Simulation summary

We ran DFT (r2SCAN) on monoclinic Sr8AgIn2 (C2/m) and found that its Sr–In nearest-neighbor distance is 3.39 Å and its Sr–Ag nearest-neighbor distance is 3.45 Å.
We ran r2SCAN+rVV10 on monoclinic C12H12CdO6 (C2/c) and found that its elastic constant C11 is 47.8 GPa, its elastic constant C12 is 15.1 GPa, its elastic constant C13 is 10.2 GPa, its elastic constant C22 is 22.9 GPa, its elastic constant C23 is 12.0 GPa and its elastic constant C33 is 18.4 GPa.
When tetragonal PdGeRuO6 (P42nm) is calculated with DFT (r2SCAN), the heat of formation is -1.15 eV atom⁻¹.
When triclinic Y6RuCl10 (P-1) is calculated with r2SCAN+rVV10, the electron effective mass along a direction 7° from [110] is 4.0 mₑ, the electron effective mass along a direction 27° from [101] is 7.4 mₑ and the electron effective mass along a direction 19° from [011] is 22 mₑ.
We ran r2SCAN+rVV10 on monoclinic TaC10N2H10Cl4 (C2/m) and found that its average N Bader charge is -1.40 e, its average H Bader charge is 0.09 e, its average Ta Bader charge is 2.44 e, its average C Bader charge is 0.19 e and its average Cl Bader charge is -0.62 e.
When Y2PSe (R-3m) is calculated with DFT (r2SCAN), the Y 4d projected DOS at the Fermi level (states/eV per Y atom) is 0.55, the P 3p projected DOS at the Fermi level (states/eV per P atom) is 0.067 and the Se 4p projected DOS at the Fermi level (states/eV per Se atom) is 0.076.
When tetragonal CaSb2P (P4mm) is calculated with r2SCAN+rVV10, the CIELAB lightness L* is 69, the a* coordinate in CIELAB color space is -3, the CIELAB yellow-blue coordinate b* is -6 and the CIELAB chroma C* is 6.
When orthorhombic SrCu2Zn (Pmmn) is calculated with DFT (r2SCAN), the unsigned quadrupole coupling constant (QCC) of Cu is 30.6 MHz, the highest pure quadrupole resonance frequency of copper is 15.4 MHz, the electric field gradient Vzz at Zn is 6.08 ×10²¹ V/m², the Zn quadrupolar asymmetry parameter ηQ is 0.35, the unsigned quadrupole coupling constant (QCC) of Zn is 17.9 MHz and the highest pure quadrupole resonance frequency of zinc is 5.26 MHz.
We ran DFT (r2SCAN) on MnPdAs6 (C2/m) and found that its maximum integrated spin magnetization within an atomic sphere is 2.87 μ_B, its average spin splitting in the highest 1 eV of occupied states is 0.124 eV, its mean spin-splitting energy over the first 1 eV of the unoccupied bands is 0.095 eV and its energy difference E_non-AM − EAM between the most stable non-altermagnetic and altermagnetic orders is 25 meV per magnetic atom.
We ran r2SCAN+rVV10 shifted to the HSE06 gap on Cs2MgCdP2 (P-4m2) and found that its static refractive index n(0) is 2.63, its high-frequency relative permittivity is 6.93, its index of refraction at 589 nm is 2.96, its Δn (long-wavelength limit) is 0.113, its Δn at 589 nm is 0.163 and its direct optical absorption onset E_onset at 1 μm⁻¹ is 1.80 eV.
When orthorhombic Y2PtCuAl4 (Amm2) is calculated with DFT (r2SCAN), the density of states at the Fermi level with spin-orbit coupling is 0.23 per eV per atom and the atomization energy per atom with SOC is 4.74 eV atom⁻¹.
When rhombohedral Nb2Mn3Ge (R-3m) is calculated with DFT (r2SCAN), the heat of formation is -0.22 eV atom⁻¹.
When triclinic MnIn(BO3)2 (P-1) is calculated with r2SCAN with spin–orbit coupling, the magnetocrystalline anisotropy constant is 1.12 MJ/m³ and the MCA energy is 0.69 meV per magnetic atom.
We ran DFT (r2SCAN) on G-phase Ti6Co7Al16 and found that its calculated density is 4.71 g/cc.
We ran DFT (r2SCAN) on orthorhombic YFeAl2 (Cmcm) and found that its absorption cross section per unit volume of a small sphere in water from 400 to 700 nm is 16 μm²/μm³ and its absorption cross section per unit volume of a small sphere in water from 700 to 1350 nm is 4.7 μm²/μm³.
When Pb2ZrTiO6 (R3m) is calculated with DFT (r2SCAN), the average Pb Bader charge is 1.40 e, the average Zr Bader charge is 2.63 e, the average Ti Bader charge is 2.35 e and the average O Bader charge is -1.30 e.
When orthorhombic Pd7Pt2In3 (Fmmm) is calculated with DFT (r2SCAN), the ⟨ε2^inter⟩ (800–2500 nm) is 29.
We ran DFT (r2SCAN) on monoclinic Ba3Sr2Pt2 (C2/m) and found that its mean Bader atomic volume of barium is 38.4 Å³, its mean Bader atomic volume of strontium is 32.7 Å³ and its mean Bader atomic volume of platinum is 46.8 Å³.
When CuAg4Ga4 (I4/mmm) is calculated with DFT (r2SCAN), the heat of formation is 0.07 eV atom⁻¹.
We ran hybrid DFT (HSE06) on tetragonal Rb3NiF7 (P4/mbm) and found that its computed Eg^dir is 2.87 eV and its computed electronic band gap Eg with SOC included is 2.85 eV.
When GaSb2Te2Cl4 (P-1) is calculated with r2SCAN+rVV10, the computed smallest same-k valence-to-conduction gap with SOC is 0.85 eV.
When Ca3V2O3S4 (P63) is calculated with DFT (r2SCAN), the hole eff. mass (ab plane) is 37 mₑ and the c-axis hole effective mass is 0.63 mₑ.
We ran hybrid DFT (HSE06) on anti-Ruddlesden-Popper Ca4Sb2O (I4/mmm) and found that its computed Eg^dir is 1.84 eV, its computed electronic band gap Eg with SOC included is 1.34 eV and its computed smallest same-k valence-to-conduction gap with SOC is 1.65 eV.
We ran r2SCAN+rVV10 on C24H36CoN2O8 (P1) and found that its heat of formation is -0.33 eV atom⁻¹.
When monoclinic La5Pd5Pt2 (C2/m) is calculated with DFT (r2SCAN), the La 5d electron count per atom (filled states) is 2.0, the La 5d-band center vs. EF (occupied states) is -2.54 eV, the La 4f electron count per atom (filled states) is 0.2, the La 4f-band center vs. EF (occupied states) is -2.44 eV, the Pd 4d electron count per atom (filled states) is 9.3 and the Pd 4d-band center vs. EF (occupied states) is -3.15 eV.
When rhombohedral Cs3(B12H12)Br (R-3m) is calculated with r2SCAN shifted to the HSE06 gap, the n(E ⊥ c) at 589 nm is 1.79 and the refractive index n in the crystallographic c direction at λ = 589 nm is 1.78.
When monoclinic AgCoIO6 (C2) is calculated with DFT (r2SCAN), the hole mass 8° off the c-axis is 3.7 mₑ, the b-axis hole mass mh,b is 5.5 mₑ and the m* of holes at 8° from the normal to (100) is 9.6 mₑ.
We ran r2SCAN+rVV10 on In5Ga2Bi2 (Cmce) and found that its heat of formation is 0.05 eV atom⁻¹.
When orthorhombic LaYNi2 (Pmc21) is calculated with DFT (r2SCAN) (remark: metallic, and in good metals electrons carry most of the heat), the K/μ is 3.76, the longitudinal wave velocity is 3.74 km s⁻¹, the transverse speed of sound is 1.66 km s⁻¹, the average speed of sound is 1.87 km s⁻¹, the θD is 201 K and the minimum lattice thermal conductivity is 0.51 W m⁻¹ K⁻¹.
When monoclinic Ba3Pd4Ge2 (C2/m) is calculated with DFT (r2SCAN), the reflectance at a wavelength of 450 nm is 39 %, the reflectance at a wavelength of 550 nm is 48 %, the reflectance at a wavelength of 633 nm is 48 % and the reflectance at a wavelength of 650 nm is 49 %.
When monoclinic Na3Al(PO4)2 (C2/m) is calculated with hybrid DFT (HSE06), the computed bandgap is 6.73 eV.
We ran DFT (r2SCAN) on tetragonal Pd14SnSb (P4/mmm) and found that its intraband plasma frequency is 4.05 eV, its Fermi velocity vF (rms) is 3.55 ×10⁵ m/s, its ρλ is 12.1 ×10⁻¹⁶ Ω m², its minimum plasma frequency is 3.98 eV, its largest intraband plasma frequency is 4.18 eV and its best-axis ρλ is 11.4 ×10⁻¹⁶ Ω m².